DFT results

formula, symmetry, system, method, remark, result
MgSnO₂, No. 6, "Ga substitutional on Mg (GaMg) (site 2 of 3), 1 in 6", PBE+D3(BJ), doubtful, net spin moment of the cell 0.093 μB; largest spin moment on one atom 0.005 μB
alpha-Si₃N₄, -, "Ce substitutional on Si (CeSi) (site 2 of 2), 1 in 12", PBE, doubtful, substitution energy 2.3 eV
SrAl₄, No. 139, "Na substitutional on Sr (NaSr), 1 in 5", PET-OMat-S (machine-learned potential), -, substitution energy 1.5 eV
AgAuRe2O8, I-4, -, PBEsol, doubtful, computed band gap 1.0 eV